## Co3Ni2Si10 [C2/m]
PBEsol results
volume: 13 Å³/atom

## Mo2N [R-3m], (11-20) surface, 4.4 Å film
PBE results
surface energy: 2.6 J/m2

## GeH [P-3m1]
MS2 results
hole mass (harmonic mean over directions): 0.159 m_e

## MoTa6 [C2/m], (001)-oriented surface, film thickness 7.2 Å
r²SCAN results
density of states within about 0.2 eV of the Fermi level: 0.979 states/eV per atom

## GeMgO4Sn2 [Pm], 2D slab, number of layers: 2
rVV10 results
calculated band gap: 1.5 eV

## NTi3Zn3 [Fd-3m], neutral Zn monovacancy (VZn) (6-fold site), supercell size: 28 atoms
PBEsol results
density of states within about 0.4 eV of the Fermi level: 0.766 states/eV per atom

## ZrTa2C3 [P-3m1], (10-10) surface, 5.5 Å film
PBEsol results
work function: 4.6 eV

## anatase-type O2Zr [I41/amd], (001)-oriented surface, film thickness 8.1 Å
PBE results
mean distance to the nearest neighbour: 2.078 Å
distance between the film's outermost nuclei: 6.370 Å
shortest distance between two atoms: 2.072 Å

## LiNbO2 [P63/mmc], neutral Nb vacancy, 32-atom cell
r²SCAN results
remark: doubtful: the moment doesn't fit the electron count, so bands are partly filled on this k-mesh
calculated gap between filled and empty levels: 0.000 eV

## PdPt3Sn4Ti4 [P-43m]
PBEsol results
formation energy: -0.8 eV/atom

## Sn4S5Se3 [R3m], Al substituting for Sn (next to 3 S and 3 Se), 1 in 8
r²SCAN results
substitution energy: -0.6 eV

## C6Si5Sn [P3m1], B substitutional on C (BC) (site 6 of 6), sublattice concentration 1/24
SCAN results
remark: doubtful
net spin moment of the cell: 0.249 μB
largest spin moment on one atom: 0.038 μB

## Al3CuTi [P3m1], (11-20)-oriented surface, film thickness 8.3 Å
PET-OMat-S (machine-learned potential) results
surface energy: 1.3 J/m2

## CsSrBr3 [Pnma]
HSE06@PBE results
calculated smallest direct gap: 5.881 eV

## AlCTa2 [R-3m], (11-20)-oriented surface, film thickness 6.2 Å
PBE results
work function: 3.3 eV

## As2LaRh2 [P4/nmm], (100)-oriented surface, film thickness 6.5 Å
r²SCAN results
work function: 3.9 eV